Within HSE06 on r²SCAN geometries, an In atom (bonded to 5 O at 2.03 to 2.27 Å) in amorphous In-Ga mixed oxide with a molar In-to-Ga ratio of 1:1 (defect-free, quenched sample 2) (remark: such values missed their lab check, which had only other elements; a learned potential made the glass; the sign means little, as η is near 1) is found to have a nuclear quadrupole interaction constant C_Q(¹¹⁵In) of -218 MHz.
the electron-attachment-induced fragmentation of vapor-phase SO2Br2 into SOBr2⁻ and neutral O was studied in ωB97M-V//ωB97X-D3(BJ) (remark: not checked against measurements), where its minimum energy thermochemically required for the reaction at 0 K equals 1.26 eV.
Within RPBE, Cd on Co's site in fluorite-type CoSi2 [Fm-3m] (remark: not checked against measurements) is found to have a relaxation volume of 17.3 Å3, a dE_f/dε for biaxial strain in the (001) plane, tension positive of -138 meV/% and a strain coefficient of the formation energy for uniaxial stress along [100], tension positive of -43 meV/%.
Within vdW-DF2, trifluoroacetylacetone (enol) adsorbed on bare W(110) (coverage 0.88 per nm², intact) (remark: the same calculation in r2SCAN+rVV10 missed its lab check) is found to have an E_ad (negative values indicate attraction to the surface) of -1.73 eV.